{"formula": "ordered Ta₂CSe₁.₅S₀.₅", "sg": "Pm", "xc": "OFR2", "remark": "doubtful: it includes the strain energy of another functional's geometry", "mixing energy relative to Ta₂CS₂ and Ta₂CSe₂ in the R3̄m structure [meV atom⁻¹]": 0.270}